Computed values

PBEsol on HSE06 geometries gives an O vacancy (charge 0; 2.9 Å into the amorphous SiO2 from the interface; nearest its centre are O at 2.6 Å, O at 2.6 Å and O at 2.7 Å) in a stack of amorphous SiO2 on amorphous InGaZnO4 (model 2) (remark: atoms' shifts narrowly missed their lab check; one small model of the interface; includes a wider rearrangement of the stack; atoms move off their sites; the carrier is trapped on other atoms nearby) an initial-state Si 2p core-level shift (CLS) in binding energy due to the defect for a single atom at 3.6 Å from its centre (lower in value of 2 inequivalent sites there) of 0.00 eV, an initial-state contribution to the defect-induced Si 2p binding-energy shift ΔE<sub>B</sub> of an individual atom 3.6 Å from the defect center (algebraically higher of 2 distinct shifts at that distance) of 0.19 eV, a defect-induced O 1s XPS binding energy shift in the initial-state approximation for an atom located 3.6 Å from the center of the defect, ranked 3rd of the 3 types there in descending order of value of -1.09 eV, a defect-induced O 1s XPS binding energy shift in the initial-state approximation for an atom located 3.6 Å from the center of the defect, ranked 2nd of the 3 types there in descending order of value of -0.02 eV and an initial-state O 1s core-level shift (CLS) in binding energy due to the defect for a single atom at 3.6 Å from its centre (highest in value of 3 inequivalent sites there) of 0.05 eV.
PBEsol on HSE06 geometries gives a Si vacancy (charge -2; 2.9 Å into the Si from the interface; nearest its centre are Si at 1.3 Å, Si at 2.1 Å and Si at 2.1 Å) in a stack of SiO<sub>2</sub> layer on the (110) surface of silicon (remark: atoms' shifts narrowly missed their lab check; one small model of the interface) an initial-state Si 2p BE with the defect minus that without it, for one atom 3.5 Å from the defect center of -0.62 eV, an initial-state Si 2p core-level shift (CLS) in binding energy due to the defect for a single atom at 3.6 Å from its centre (lower in value of 2 inequivalent sites there) of -0.68 eV, an initial-state contribution to the defect-induced Si 2p binding-energy shift ΔE<sub>B</sub> of an individual atom 3.6 Å from the defect center (algebraically higher of 2 distinct shifts at that distance) of -0.50 eV, an initial-state Si 2p BE with the defect minus that without it, for one atom 3.7 Å from the defect center of -0.52 eV, a defect-induced initial-state Si 2p binding-energy shift averaged over 3 atoms 3.8 Å from the defect center of -0.67 eV and a defect-induced initial-state Si 2p binding-energy shift averaged over 2 atoms 3.9 Å from the defect center (lower-valued of 2 site types at that distance) of -0.66 eV.
PBEsol on HSE06 geometries predicts that a Si dangling bond (backed by three Si, a model of the Pb1 centre) with added SH (charge 0; 0.4 Å into the Si from the interface; nearest its centre are S at 0.8 Å, H at 1.2 Å and Si at 1.5 Å) in a stack of Si4O5N2 on Si(001) (remark: atoms' shifts narrowly missed their lab check; one small model of the interface) has an initial-state Si 2p BE with the defect minus that without it, for one atom 1.5 Å from the defect center of 0.39 eV, an initial-state Si 2p BE with the defect minus that without it, for one atom 2.5 Å from the defect center of -0.07 eV, an initial-state O 1s BE with the defect minus that without it, for one atom 2.6 Å from the defect center of 0.00 eV, an initial-state Si 2p BE with the defect minus that without it, for one atom 3.0 Å from the defect center of 0.01 eV, an initial-state O 1s BE with the defect minus that without it, for one atom 3.1 Å from the defect center of -0.03 eV and an initial-state Si 2p BE with the defect minus that without it, for one atom 3.2 Å from the defect center of 0.03 eV.
PBEsol on HSE06 geometries predicts that an O vacancy (charge 0; 0.1 Å into the amorphous SiO2 from the Si/SiO2 interface at the channel's upper face; nearest its centre are Si at 1.3 Å, Si at 1.3 Å and O at 2.2 Å) in a stack of HfO<sub>2</sub>/SiO<sub>2</sub> on a (001)-oriented silicon substrate (remark: atoms' shifts narrowly missed their lab check; one small model of the interface) has a defect-induced initial-state Si 2p binding-energy shift averaged over 2 atoms 1.3 Å from the defect center of -0.17 eV, a defect-induced initial-state O 1s binding-energy shift averaged over 2 atoms 2.2 Å from the defect center of 0.11 eV, a defect-induced initial-state Si 2p binding-energy shift averaged over 2 atoms 3.1 Å from the defect center of 0.08 eV, a defect-induced initial-state Si 2p binding-energy shift averaged over 2 atoms 3.2 Å from the defect center of 0.11 eV, an initial-state Si 2p BE with the defect minus that without it, for one atom 3.5 Å from the defect center of 0.04 eV and an initial-state Si 2p BE with the defect minus that without it, for one atom 3.6 Å from the defect center of 0.08 eV.